formula  case  functional  remark  electric field in the film perpendicular to the interfaces (positive in the polarisation direction) [MV/cm]
zero-bias junction of FE Hf₀.₅Zr₀.₅O₂(001) (Pca2_1) with Ti-terminated TiN(111) on both sides  8 cation planes thick, ordered alloy, rock-salt TiN strained to fit the film, abrupt single-domain model, polarization counted from cubic fluorite, with 1/2 O removed and 1/2 F added for each outermost cation at its top interface, polarized away from the top interface  LDA on r²SCAN+rVV10 geometries  not checked against measurements; the film became distorted at an interface  -2.5